{"compound": "YCuS2", "space_group": "Pnma, no. 62", "system": "(100) facet, S termination above Y", "method": "r2SCAN meta-GGA", "outward relaxation of surface S atoms relative to the slab center [angstrom]": 0.02}
{"compound": "Mg2CoRh5B2", "space_group": "P4/mbm, no. 127", "system": "(110) facet, half a layer of Co termination above MgRh2", "method": "r2SCAN meta-GGA", "outward relaxation of surface Co atoms relative to the slab center [angstrom]": -0.10}
{"compound": "BaF4", "space_group": "P21/m, no. 11", "system": "(101) facet, 0.5 F (out of 2 F) termination above 1.5 F (out of 2 F) and Ba", "method": "r2SCAN meta-GGA", "outward relaxation of surface F atoms relative to the slab center [angstrom]": 0.07}
{"compound": "wolframite-type InVO4", "space_group": "P2/c", "system": "(010) surface, ending in 2 O over V", "method": "r2SCAN meta-GGA", "outward relaxation of surface O atoms relative to the slab center [angstrom]": 0.08}
{"compound": "MgTi5O10", "space_group": "P21/m, no. 11", "system": "(101) facet, 4 O termination above MgTiO2", "method": "r2SCAN meta-GGA", "outward relaxation of surface O atoms relative to the slab center [angstrom]": -0.10}
{"compound": "ScHf3S6", "space_group": "C2/m, no. 12", "system": "(131) facet, ScHf3S6 termination above ScHf3S6", "method": "r2SCAN meta-GGA", "outward relaxation of surface Sc atoms relative to the slab center [angstrom]": -0.14}
{"compound": "γ-tellurium dioxide", "space_group": "P212121, no. 19", "system": "(010) facet, Te termination above O", "method": "r2SCAN meta-GGA", "outward relaxation of surface Te atoms relative to the slab center [angstrom]": -0.17}
{"compound": "Sr2InAlS5", "space_group": "Cmc21, no. 36", "system": "(010) facet, InS termination above S", "method": "r2SCAN meta-GGA", "outward relaxation of surface S atoms relative to the slab center [angstrom]": 0.10, "outward relaxation of surface In atoms relative to the slab center [angstrom]": -0.45}
{"compound": "β-lithium orthotantalate", "system": "(010) facet, Li3O3 termination above TaO", "method": "r2SCAN meta-GGA", "outward relaxation of surface O atoms relative to the slab center [angstrom]": 0.06}
{"compound": "Lu2In", "space_group": "P63/mmc, no. 194", "system": "(10-10) facet, half a layer of Lu termination above LuIn", "method": "r2SCAN meta-GGA", "outward relaxation of surface Lu atoms relative to the slab center [angstrom]": -0.33}
{"compound": "TaRuAs", "space_group": "F-43m", "system": "(100) surface, ending in half a plane of Ru over TaAs", "method": "r2SCAN meta-GGA", "outward relaxation of surface Ru atoms relative to the slab center [angstrom]": -0.29}
{"compound": "Zr2Ta3Ir", "space_group": "P63/mmc, no. 194", "system": "(0001) facet, half a layer of Ir termination above Zr", "method": "r2SCAN meta-GGA", "outward relaxation of surface Ir atoms relative to the slab center [angstrom]": -0.27}